{"compound": "Rb12AlGe4NbS18", "space_group": "Cm", "method": "r²SCAN+rVV10", "atomic volume [Å³ per atom]": 30.3}